DFT results

- Nb<sub>2</sub>Co<sub>2</sub>SnPb (space group P-4m2, tetragonal): GW (G0W0 from PBEsol) calculated electronic band gap 0.9 eV
- Hf2Ti5N7 (space group P-1), Bi substituting for Ti (site 3 of 3), 1 in 10: DFT-PBE (remark: doubtful: it includes the strain energy of another functional's geometry) substitutional energy 8.4 eV
- ordered Sn<sub>0.25</sub>Si<sub>0.75</sub>O<sub>2</sub> (space group C2, monoclinic), neutral oxygen vacancy (VO) (site 4 of 4), 24-atom supercell, referenced to the pure elements: PBE+D3 (remark: doubtful: it includes the strain energy of another functional's geometry) formation energy 3.4 eV
- MoRu3Cu2 (space group P-6m2), Au substituting for Ru (next to 3 Cu, 3 Mo and 6 Ru), 16.7% Au: rSCAN mean density of states in a window of roughly ±0.4 eV centred on E<sub>F</sub> 0.934 states/eV per atom
- LiCuO2 (space group C2/m), (100) surface, 12.5 Å film: WC E<sub>vac</sub> − E<sub>CBM</sub> 5.8 eV
- ordered Hg<sub>0.5</sub>Mg<sub>0.5</sub>Te (space group R3m, rhombohedral): SevenNet-0+D3(BJ) (machine-learned potential) atomic volume 34 Å3/atom
- GeSi3C3Sn (space group P3m1), neutral Sn-on-Ge antisite, 32-atom cell, from the pure elements: DFT-PBE (remark: doubtful: it includes the strain energy of another functional's geometry) formation energy 1.0 eV
- HgZnS2 (space group P3m1): AM05 calculated direct gap E<sub>g</sub>,dir 0.480 eV
- HgZnSeSO<sub>8</sub> (space group Pm, monoclinic), neutral oxygen vacancy (VO) (site 3 of 6), 24-site supercell: HSE06@PBE calculated widest band gap in the vicinity of the Fermi level 3.289 eV, calculated energy of the lowest unoccupied state relative to the highest occupied state 3.289 eV
- AgCu<sub>5</sub>I<sub>6</sub> (space group Pm, monoclinic): SevenNet-0 (machine-learned potential) formation enthalpy -0.3 eV/atom
- WMoS<sub>2</sub>Se<sub>2</sub> (space group P3m1, trigonal), chromium-on-tungsten substitution (CrW), 1 out of 4: PBE+D3(BJ) (remark: doubtful) substitutional energy 0.5 eV
- Au<sub>2</sub>Cu<sub>3</sub> (space group C2/m, monoclinic), (001)-oriented surface, film 5.6 angstroms in thickness: DFT-PBEsol mean density of states in a window of roughly ±0.2 eV centred on E<sub>F</sub> 0.371 states/eV per atom
- InGa<sub>3</sub>AlAs<sub>5</sub> (space group Cm, monoclinic), (010)-oriented surface, film 4.1 angstroms in thickness: HSE06@PBE calculated direct gap E<sub>g</sub>,dir 2.283 eV
- Sn3Ge4SeTe6 (space group Cm), Al substituting for Ge (site 1 of 4), 1 in 12: rev-vdW-DF2 calculated energy of the lowest unoccupied state relative to the highest occupied state 0.000 eV
- Na<sub>6</sub>O<sub>2</sub>BrCl (space group Fm-3m, cubic), neutral sodium vacancy (VNa), 40-atom supercell, referenced to the pure elements: DFT-PBE (remark: doubtful: it includes the strain energy of another functional's geometry) formation energy 2.7 eV
- titanium orthosilicate (space group Cmmm, orthorhombic): DFT-PBEsol electron effective mass m* 0.82 m_0
- PdNiIn<sub>3</sub> (space group P3m1, trigonal), (11-20)-oriented surface, film 8.9 angstroms in thickness: DFT-PBEsol (remark: doubtful) mean density of states in a window of roughly ±0.2 eV centred on E<sub>F</sub> 0.490 states/eV per atom
- Sc<sub>4</sub>Al<sub>3</sub>N<sub>7</sub> (space group R-3m, rhombohedral), zinc-on-aluminum substitution (ZnAl) (site 2 of 2), with 16.7% zinc: DFT-r2SCAN (remark: doubtful: the moment doesn't fit the electron count, so bands are partly filled on this k-mesh) total magnetization of the cell 0.888 μ_B, maximum local spin moment 0.346 μ_B
- Bi<sub>2</sub>Sb<sub>2</sub>Se<sub>3</sub>Te<sub>3</sub> (space group Cm, monoclinic), (010)-oriented surface, film 8.4 angstroms in thickness: DFT-PBE ionization potential (IP) 4.9 eV
- CrMoCN (space group P3m1), (11-20) surface, 7.0 Å film: DFT-PBE (remark: doubtful) WF 4.2 eV
- ordered Ga<sub>0.2</sub>Al<sub>0.8</sub>Sb (space group R3m, rhombohedral), (11-20)-oriented surface, film 8.7 angstroms in thickness: DFT-PBEsol average nearest-neighbor distance 2.656 Å, geometric slab thickness excluding atomic radii 7.172 Å, shortest interatomic distance d<sub>min</sub> 2.631 Å
- ordered ZnS<sub>0.875</sub>Se<sub>0.125</sub> (space group P3m1, trigonal), lithium-on-zinc substitution (LiZn) (site 4 of 8), with 4.17% lithium: DFT-PBE a 3.869 Å, lattice parameter c 25.44 Å, average nearest-neighbor distance at the 4-coordinate dopant site 2.409 Å, volume change per atom -0.067 %
- WTiO<sub>4</sub> (space group Cmmm, orthorhombic): DFT-r2SCAN calculated electronic band gap 0.0 eV
- 2H-WTe2 (space group P63/mmc), sheet, 1 layer: PBE+SOC ionization potential (IP) 4.4 eV
- TaTi<sub>2</sub>Se<sub>6</sub>, phosphorus-on-selenium substitution (PSe) (next to 3 Ti) in a sheet, with 16.7% phosphorus: DFT (LDA) (remark: doubtful) WF 5.6 eV
- Ag<sub>3</sub>Cl<sub>2</sub>Br (space group Immm, orthorhombic), copper-on-silver substitution (CuAg) (site 1 of 2), 1 out of 15: DFT-PBE a 4.068 Å, lattice constant b 5.646 Å, lattice parameter c 12.25 Å, average nearest-neighbor distance at the 6-coordinate dopant site 2.865 Å, volume change per atom 2.012 %
- MgZnO2 (space group P3m1): DFT-PBE formation enthalpy -2.0 eV/atom
- SiMoN<sub>2</sub> (space group P3m1, trigonal), tin-on-silicon substitution (SnSi), with 25% tin: DFT-PBEsol mean density of states in a window of roughly ±0.4 eV centred on E<sub>F</sub> 0.160 states/eV per atom
- MnZn (space group Pm-3m, cubic), gallium-on-zinc substitution (GaZn), with 25% gallium: DFT-PBEsol mean density of states in a window of roughly ±0.4 eV centred on E<sub>F</sub> 0.654 states/eV per atom, spin polarisation in the vicinity of the Fermi level -44.82 %, total magnetization of the cell 10.32 μ_B, maximum local spin moment 2.553 μ_B
- Na<sub>3</sub>HF<sub>2</sub> (space group C2/m, monoclinic), (001)-oriented surface, film 6.3 angstroms in thickness: DFT (LDA) surface energy γ 0.6 J/m2
- cadmium bromide, two-dimensional (2D) nanosheet: DFT-HSE06 E<sub>vac</sub> − E<sub>CBM</sub> 3.7 eV
- thortveitite-type scandium disilicate, (110)-oriented surface, film 15.2 angstroms in thickness: DFT (LDA) (remark: doubtful: it includes the strain energy of another functional's geometry) surface energy γ 1.2 J/m2